First-principles data

Compound & Symmetry & System & Method & Remark & Result \\
\hline
demicheleite-(Cl) (BiSCl) & Pnma & - & rev-vdW-DF2 & - & effective mass of electrons 0.76 mₑ \\
Sc2Pd2Ge3 & Cmcm & (010) surface, 8.8 Å film & HSEsol & - & average DOS within approximately ±0.2 eV of the Fermi level 0.422 states/eV per atom \\
WSSe & Pnma & 2D form, layer count 3 & r2SCAN & - & ionization potential 5.17 eV \\
ReLaK$_2$N$_4$(100) surface & I$\bar{4}$ & t$_{film}$ = 15.2 Å & PBEsol & - & ionization potential 3.61 eV \\
Al$_2$PdPt$_2$Zr$_3$Mg(010) surface & Amm2 & t$_{film}$ = 18.6 Å & r2SCAN & - & average DOS within approximately ±0.2 eV of the Fermi level 0.621 states/eV per atom \\
Sc2Cu2Sn & P4/mbm & (100) surface, 3.5 Å film & PBEsol & - & work function Φ 3.67 eV \\
AlHfC$_2$(110) surface & P4/mmm & t$_{film}$ = 11.3 Å & optB88-vdW & - & work function Φ 4.45 eV \\
Sn$_2$PtTi$_6$ & P$\bar{6}$2m & - & PBEsol & - & average DOS within approximately ±0.4 eV of the Fermi level 1.051 states/eV per atom \\
eta-Sn$_4$Au(100) surface & Ccce & t$_{film}$ = 6.6 Å & r2SCAN & - & work function Φ 4.23 eV \\
Sn$_4$CdTe$_5$ & I4/m & - & PBEsol & - & V/N 30.2 Å3/atom \\
SnCo$_8$(100) surface & I4/mmm & t$_{film}$ = 11.3 Å & r2SCAN & - & average DOS within approximately ±0.2 eV of the Fermi level 0.693 states/eV per atom; spin polarisation in the vicinity of the Fermi level -52.68 %; largest atomic spin magnetic moment 2.085 Bohr magnetons \\
Ga$_2$Sr$_2$Ge & C2/m & neutral missing germanium atom (v$_\text{Ge}$), 30-atom supercell, referenced to the pure elements & HSE06 & doubtful: it includes the strain energy of another functional's geometry & E$_f$ 2.20 eV \\